First-principles data

Calculations on Cu$_2$CdZrS$_2$Se$_2$ in Fmm2 with DFT (LDA) (remark: doubtful) yield a directional harmonic mean hole mass ⟨1/m$_h$*⟩⁻¹ of 1.024 m_e.
Calculations on ScGaAl$_2$N$_4$ in R3m with SOGGA yield a directional harmonic mean hole mass ⟨1/m$_h$*⟩⁻¹ of 0.752 m_e, an isotropic shear modulus μ (Hill approximation) of 52.57 GPa, a Young's modulus (Voigt–Reuss–Hill average) of 143.8 GPa, an elastic constant C$_{11}$ of 314.7 GPa and an elastic constant C$_{12}$ of 124.4 GPa.
Calculations on Pb$_4$CdS$_3$Se$_2$ in I4mm with optB88-vdW (remark: doubtful: the gap is so narrow that the bands may be inverted) yield a directional harmonic mean hole mass ⟨1/m$_h$*⟩⁻¹ of 0.248 m_e.
With DFT (PBEsol), we obtain for ordered Mg$_{0.5}$Hg$_{0.5}$S in I$\bar{4}$2d a directional harmonic mean hole mass ⟨1/m$_h$*⟩⁻¹ of 0.457 m_e, an isotropic shear modulus μ (Hill approximation) of 16.72 GPa, a Young's modulus (Voigt–Reuss–Hill average) of 45.81 GPa, an elastic constant C$_{11}$ of 69.51 GPa and an elastic constant C$_{12}$ of 51.73 GPa.
With hybrid DFT (HSE06), we obtain for SrCaNBr in P$\bar{3}$m1 (remark: doubtful) a directional harmonic mean hole mass ⟨1/m$_h$*⟩⁻¹ of 4.108 m_e.
With rVV10, we obtain for Cd$_2$HgS$_2$Se in P1 a directional harmonic mean hole mass ⟨1/m$_h$*⟩⁻¹ of 0.798 m_e, an isotropic shear modulus μ (Hill approximation) of 17.31 GPa, a Young's modulus (Voigt–Reuss–Hill average) of 45.01 GPa, a largest normal-mode wavenumber at the simulation cell's Brillouin-zone center of 302.4 cm-1, an excess enthalpy over a mechanical mixture of C2 Hg$_3$S$_2$Se and C2 Cd$_3$S$_2$Se of 10.73 meV per atom and a Poisson's ratio (Voigt–Reuss–Hill average) of 0.300.
With DFT (r2SCAN), we obtain for BaHfS$_3$ in Cmmm a directional harmonic mean hole mass ⟨1/m$_h$*⟩⁻¹ of 0.675 m_e.
Calculations on Cd$_2$Mg$_2$STe$_3$ in Amm2 with DFT (r2SCAN) yield a directional harmonic mean hole mass ⟨1/m$_h$*⟩⁻¹ of 0.360 m_e and a largest normal-mode wavenumber at the simulation cell's Brillouin-zone center of 285.5 cm-1.